DFT results

rearranged form of bare β-Ga2O3(010), recoil ejection of O from the surface, kick along the outward normal to the O atom, which has 3 O-Ga bonds to the surface and lies 1.53 Å below the highest atom, 1.37 nm² cell at 0 K, one trajectory after a recoil of 8.658 eV; r2SCAN molecular dynamics; rise of the O (at 5.49 fs): 0.53 Å; rise of the O (at 12.27 fs): 1.03 Å; rise of the O (at 21.73 fs): 1.50 Å; rise of the O (at 36.92 fs): 2.04 Å; rise of the O (at 56.79 fs): 2.57 Å; rise of the O (at 77.79 fs): 3.02 Å